Formula & Space group & Case & Method & E$_{ord}$ (MLIP) [meV per atom] \\
\hline
Sc$_{2}$Ti$_{2}$B$_{5}$C & #63 & pair: Sc Ti & a learned potential, in random cells that it relaxed and DFT didn't & 10 \\
Cu2MgSiTe4 & I-42m & pair: Cu Mg & a learned potential, in random cells that it relaxed and DFT didn't & 23 \\
Li$_{3}$Mn$_{4}$O$_{7}$ & #146 & pair: Li Mn & a learned potential, in random cells that it relaxed and DFT didn't & 18 \\
NiPd & R-3m & pair: Ni Pd & a learned potential, in random cells that it relaxed and DFT didn't & -19 \\